Computed values

B5H9 (I4mm) was studied in MN15-L (remark: doubtful), where its mh* (harmonic average over directions) equals 2.020 m_0. Within DFT-r2SCAN, Ag3Cu2NiIn2 (R3m) (at 5 GPa) is found to have a unit-cell edge length a of 4.417 angstrom, a cell length c of 21.82 angstrom, a D_calc of 9.988 g/cm³, a ⟨dNN⟩ of 2.598 angstrom, a shortest Ag nearest-neighbour distance of 2.656 angstrom and a longest Ag–neighbour distance in the first coordination sphere of 3.200 angstrom. Mn2Ni3Zn (P-3m1) was studied in BEEF-vdW, where its N(E) within ~0.4 eV of EF equals 0.600 states/eV per atom, its spin polarization around the Fermi energy equals -31.50 % and its maximum local spin moment equals 3.565 μB. Within DFT-PBEsol, Ba2CdSeO6 (Fm-3m) (constrained to the Ba2MgSeO6 lattice) is found to have a calculated VBM–CBM gap of 0.40 eV. TlCaSbCl6 (P312) was studied in TASK, where its mh* (harmonic average over directions) equals 2.049 m_0. Sc3Ag3VTe8 (R-3m) (at 3 GPa) was studied in PBEsol+DMFT, where its max. long-lived d moment (PM state) equals 2.291 μB and its maximum equal-time d-shell moment equals 2.677 μB. Zn7Se6Te (R3m) was studied in SevenNet-l3i5 (machine-learned potential), where its formation energy from the elements equals -0.67 eV per atom. Ba2MgUO6 (Fm-3m) (+3% biaxial strain in the (111) plane, other dimensions held) was studied in DFT-r2SCAN, where its strain energy equals 21.37 meV atom⁻¹ and its average in-plane normal stress (+ tensile, − compressive) equals 7.206 GPa. Within vdW-DF-cx, CsLi3Ta4O12 (Im-3) is found to have a cell volume per atom of 11.6 Å³ per atom. Within vdW-DF-C09, Pb2CdO3 (I4/mmm) is found to have a formation energy from the elements of -1.28 eV per atom. Within N12, PbGe3Si14C2 (Pm) (+2% biaxial strain in the (100) plane, other dimensions held) is found to have a strain energy of 10.60 meV atom⁻¹ and an average in-plane normal stress (+ tensile, − compressive) of 4.463 GPa. SrAu2SiS4 (I222) was studied in DFT-PBEsol, where its mh* (harmonic average over directions) equals 0.406 m_0.